According to HSE06, V_O with 2 added F near the m-HfO2(001)/a-SiO2 interface (0.8 Å from interface 2 in m-HfO2) (remark: one site in one model) has a net spin moment, q = 0 of 0.00 μB.

According to RPBE-D3(0) on r2SCAN+rVV10 geometries, an isolated nitrogen atom on freestanding graphene with a one-ring, six-atom nanopore whose 6 rim carbons are replaced by oxygen (at the landing position) (remark: bonds of the sheet break open) has a net spin magnetisation of 0.00 μB.

According to HSE06, O interstitial near the amorphous Al2O3/amorphous InGaZnO4 interface (d = 0.9 Å from interface 2 into a-Al2O3, bonding: 2 O (q = +2), 3 Al (q = -2)) (remark: one site in one model; its depth differs with its charge) has a net spin moment, q = +1 of 1 μB, an O–O bond length, the shortest bond of the O atom, in charge state +1 of 1.301 angstrom, a partial charge of the oxygen atom from intrinsic atomic orbitals, charge state +1 of -0.12 e and a largest atomic Hirshfeld spin population, on O, charge state +1 of 0.55 μB.

According to HSE06, interstitial O near the interface of Al2SiO5 on GaN(0001) (0.0 Å into the amorphous Al2SiO5 from interface 2, the N face, (000-1), of GaN against Al2SiO5, bonded to 1 Al + 3 Ga at charge +2, bonded to 1 Ga + 2 Si at charge -2) (remark: one site in one model) has a net spin moment, q = -1 of 1 μB, a nearest-neighbor distance of the O atom, to Si, charge state -1 of 1.587 angstrom, a partial charge of the oxygen atom from intrinsic atomic orbitals, charge state -1 of -0.84 e and a largest atomic Hirshfeld spin population, on N, charge state -1 of 0.64 μB.

At the HSE06 level, N substituting for O, with H added, near the a-Al2O3/a-In3GaZn2O8 interface (d_int = 6.9 Å (in a-In3GaZn2O8, from interface #1)) (remark: one site in one model; its depth differs with its charge) shows a net spin moment, q = +2 of 0.00 μB.

According to HSE06, H interstitial near the Ge(001) interface with HfO2 (0.5 Å into the Ge from interface 2, the lower (001) face of Ge against HfO2, bonded to 1 O at charge +1, bonded to 1 O at charge -1) (remark: one site in one model; its depth differs with its charge) has a net spin moment, q = +1 of 0.00 μB, a nearest-neighbor distance of the H atom, to O, charge state +1 of 0.958 angstrom and a partial charge of the hydrogen atom from intrinsic atomic orbitals, charge state +1 of 0.38 e.

According to HSE06, the H interstitial at Si3N4/polar Al0.25Ga0.75N interfaces (2.0 Å inside Al0.25Ga0.75N from interface 2, where its N face (000-1) meets Si3N4, charge +1 geometry bonded to 1 N, charge -1 geometry bonded to 3 Al) (remark: one site in one model) has a net spin moment, q = 0 of 1 μB, a nearest-neighbor distance of the H atom, to Al, charge state 0 of 1.794 angstrom, a partial charge of the hydrogen atom from intrinsic atomic orbitals, charge state 0 of -0.10 e and a largest atomic Hirshfeld spin population, on N, charge state 0 of 0.39 μB.

According to HSE06, interstitial H near the interface of amorphous La2O3 on amorphous SiO2 (2.8 Å into the amorphous La2O3 from interface 1, bonded to 1 La + 1 O at charge +1, bonded to 4 La at charge -1) (remark: one site in one model; its depth differs with its charge) has a net spin moment, q = -1 of 0.00 μB, a nearest-neighbor distance of the H atom, to La, charge state -1 of 2.423 angstrom and a partial charge of the hydrogen atom from intrinsic atomic orbitals, charge state -1 of -0.29 e.